## cubic AgBC4N4 (space group #215)
HSE06 results
V/N: 19.4 Å3/atom

## trigonal In6N4PAs (space group #156), under 4 GPa
MACE-MPA-0 (machine-learned potential) results
V/N: 18.6 Å3/atom